First-principles data

We ran DFT-HSE06 on neutral interstitial Se in monoclinic KCr5Se8 (C2/m) (28-atom supercell, referenced to the pure elements) (remark: doubtful: it includes the strain energy of another functional's geometry) and found that its E_f is 2.06 eV.
We ran DFT-r2SCAN on a neutral Ga vacancy in Cr2GaC (R-3m) (28-atom cell, from the pure elements) (remark: doubtful: it includes the strain energy of another functional's geometry) and found that its E_f is 1.21 eV.
We ran DFT-PBEsol on neutral Cu at an interstitial site in monoclinic Sc3GaAl4N8 (Cm) (32-atom supercell, referenced to the pure elements) and found that its E_f is 4.85 eV.
We ran r2SCAN+D3(BJ) on a neutral Br vacancy in Sb4O5Br2 (P21/c) (44-atom cell, from the pure elements) (remark: doubtful: it includes the strain energy of another functional's geometry) and found that its E_f is 2.97 eV.